Computed values

wurtzite-phase Al0.86B0.14N (0001) layer between two grounded Ti-terminated TiN (111) contacts, 8 cation planes thick, ordered alloy with zigzag chains of the rarer cation, rock-salt TiN strained to fit the film, single domain, at the interface that the polarization points away from by r2SCAN+rVV10 (remark: not checked against measurements; an interface reacted) → distance from the film's outermost cations to the electrode's first plane 2.52 Å, buckling of the electrode's first plane 0.18 Å, Bader charge of the nearer half of the electrode 6.31 e/nm², mean Bader charge of the film's outermost N -2.29 e, greatest height of the film's N beyond its outermost cations 1.08 Å
surface reaction Si2H6_ad → SiH3SiH2_ad + H_ad on Si-terminated TaSi2(10-12) in the presence of 7.9 coadsorbed Br per nm², slab cell with a surface area of 1.53 nm² by r2SCAN+rVV10//rev-vdW-DF2 (remark: the same calculation in rev-vdW-DF2 missed its lab check on clean surfaces' barriers; the layer has a lower arrangement that the search missed; the saddle has no imaginary mode on a rigid slab; the surface itself rearranges; the layer rearranges into a higher form than its reference, and a lower one may exist; may include a further rebuilding of the surface; DFT didn't follow the whole path) → energy of the transition state relative to the gas-phase reactant 0.70 eV